| compound | space group | system | observed | functional | remark | result |
|---|---|---|---|---|---|---|
| BiSb3SeTe5 | Cm, No. 8 | - | - | HSEsol | - | calculated max. energy gap near E_F 0.386 eV; calculated energy gap between occupied and unoccupied states 0.386 eV |
| BiSbSeTe2 | Cm, No. 8 | - | - | PET-OMAD-S (machine-learned potential) | - | V/N 30.8 A^3/atom |
| BaNbSbO6 | P312 | - | - | MACE-MPA-0 (machine-learned potential) | - | B_0 79 GPa |
| NaCdGa2 | Fm-3m, No. 225 | - | - | PBE | doubtful: the cell and its end members may not have kept one structure | ΔE_mix vs. Fm-3m NaCd3 and Fm-3m NaGa3 22.16 meV atom⁻¹ |
| Al2PAs | R3m, No. 160 | - | - | PBE | - | v_t (polycrystal) 3.798 km s⁻¹; elastic-constant Debye temperature T_D 447.0 K |
| SnGe6Si | P3m1 | neutral Ge-on-Si antisite, 32-atom cell, from the pure elements | - | PBEsol | doubtful | E_form -0.16 eV |
| CeCu2SiGe | I4mm, No. 107 | nickel dopant on a copper site, Ni doping level: 25% | - | PBEsol | - | cell parameter a 4.050 Å; c 9.783 Å; average bond length at the dopant site (4 nearest neighbors) 2.342 Å; volumetric strain based on volume per atom -1.453 % |
| Al2SbAs | P-4m2 | Hg substituting for Al, 12.5% Hg | - | PBEsol | - | calculated energy gap between occupied and unoccupied states 0.000 eV |
| IrCo6 | R-3, No. 148 | - | - | revTPSS | - | total magnetic moment per atom 1.53 μ_B/atom |
| InGaN2 | P3m1 | - | - | LDA | - | cell parameter a 3.324 Å; c 5.460 Å |
| LiPd2Sn | Fm-3m | (110) surface, 6.6 Å film | - | PBEsol | - | surface energy γ 1.07 J/m^2 |
| ScInTa2O8 | P2, No. 3 | - | - | r2SCAN | - | V/N 11.9 A^3/atom |
| rubidium hexafluoroantimonate | R-3, No. 148 | (11-20)-oriented surface, d_slab = 15.5 Å | - | PBEsol | - | electron affinity χ 4.60 eV |
| BaHCl | - | (100) film, about 9 Å thick, with Ca for the outermost Ba | - | PBE+D3(BJ) | - | IP 6.02 eV |
| calcium monosilicide | - | slab model of the (001) surface, about 8 Å thick, with barium in place of the outermost calcium | - | PBEsol | - | vacuum work function 2.20 eV |
| Fe8S4Te3Se | - | sheet | - | PBEsol | - | mean nearest-neighbour distance 2.208 Å; height difference Δz between the highest and lowest atoms 2.753 Å; cell parameter a 7.303 Å; mean Se–neighbor distance (4 nearest neighbors) 2.292 Å; mean Te–neighbor distance (4 nearest neighbors) 2.456 Å |
| Ti4CN3 | P4/mmm | - | - | PET-OMat-S (machine-learned potential) | without LO-TO splitting | highest optical phonon frequency at Γ 626 cm⁻¹ |
| SrHBr | P4/nmm | (100) surface, 10.5 Å film | - | PBE+D3 | - | calculated minimum direct band gap 3.738 eV |
| rock-salt silver monochloride | - | (110)-oriented surface, d_slab = 21.2 Å | AgCl (Fm-3m): electron affinity = 3 eV | PW91 | - | electron affinity χ 4.61 eV |
| Bi4SeS | P-3m1, No. 164 | - | - | PBE+D3(BJ) | - | DOS near E_F (about ±0.4 eV) 0.422 states/eV per atom |
| TaSn2S5Se | Cm, No. 8 | atomically thin sheet, 2 layers thick | - | PBE+D3(BJ) | - | energy of cleavage 0.36 J/m^2 |
| LiNbO3-type magnesium metasilicate | - | neutral vacancy on the magnesium sublattice, calculated in a cell of 40 atoms | - | PBEsol | - | net μ_spin per cell 2 μB; maximum spin magnetic moment on a single atom 0.204 μB |
| HfMoN2 | P-6m2, No. 187 | - | - | PBEsol | - | cell parameter a 2.928 Å; c 5.766 Å; density ρ 11.73 g/cm^3; mean nearest-neighbour distance 2.189 Å; minimum interatomic distance 2.155 Å |
| Ga3PAsSb | P3m1, No. 156 | (11-20)-oriented surface, d_slab = 6.1 Å | - | PBE | - | electron affinity χ 4.65 eV |